Calculated properties

Q: What does DFT-PBEsol give for Pb3SnSe2Te2 (Fmm2, No. 42)?
A: The formation energy is -0.4 eV per atom.

Task: estimate the r2SCAN+D3(BJ)+SOC result for ordered PtS1.5Se0.5 (Cm, No. 8).
Answer: formation energy -0.5 eV per atom

Q: What does DFT-PBEsol give for ordered IrAl0.5Ga0.5O4 (Imm2, No. 44)?
A: The formation energy is -1.5 eV per atom.

Q: What does PET-OMat-S (machine-learned potential) give for ordered Mg0.25Cd0.25Hg0.5Se (I-42m, No. 121)?
A: The formation energy is -0.6 eV per atom.

Q: What does DFT-PBEsol give for Al3AuLa3Si2 (P-62m, No. 189)?
A: The formation energy is -0.7 eV per atom.

Task: estimate the DFT-HSE06 result for Ag3Ga2AlSe6 (I-4) (remark: doubtful: it includes the strain energy of another functional's geometry).
Answer: formation energy -0.6 eV per atom

Task: estimate the DFT (LDA) result for Cr2As (P4/nmm) (remark: doubtful: it includes the strain energy of another functional's geometry).
Answer: formation energy 0.0 eV per atom

Q: What does r2SCAN+D3(BJ) give for Zn3CuSr (Cmcm, No. 63)?
A: The formation energy is -0.2 eV per atom.

Q: What does optPBE-vdW give for Ti2Ru3Ga (P4/mmm) (remark: doubtful: it includes the strain energy of another functional's geometry)?
A: The formation energy is -0.6 eV per atom.

Q: What does DFT-PBEsol give for Y3GaSe6 (Cmc21)?
A: The formation energy is -1.6 eV per atom.

Q: What does SOGGA give for Y7Ni2Te2 (Imm2) (remark: doubtful: it includes the strain energy of another functional's geometry)?
A: The formation energy is -0.7 eV per atom.

Q: What does optPBE-vdW give for IrCo3Ta4Ge4 (R3m, No. 160) (remark: doubtful: it includes the strain energy of another functional's geometry)?
A: The formation energy is -0.1 eV per atom.

Q: What does DFT (LDA) give for GaZr4C2P (P-6m2, No. 187) (remark: doubtful: it includes the strain energy of another functional's geometry)?
A: The formation energy is -1.0 eV per atom.

Q: What does rVV10 give for a sheet of NbSe2IBr (P-1, No. 2) (1 ML)?
A: The formation energy is -0.7 eV per atom.

Task: estimate the r2SCAN+SOC result for CdLiCsTe2 (I-4m2, No. 119) (remark: doubtful: it includes the strain energy of another functional's geometry).
Answer: formation energy -1.1 eV per atom

Q: What does PET-OMat-S (machine-learned potential) give for AlCu3Te4 (I-42m, No. 121)?
A: The formation energy is -0.2 eV per atom.